formula & symmetry & theory & remark & ΔH_mix relative to Mn2Ga (I4/mmm) and Cr2Ga (I4/mmm) [meV per atom] \\
\hline
MnCrGa & #42 & vdW-DF-cx & doubtful: it includes the strain energy of another functional's geometry & -27.33 \\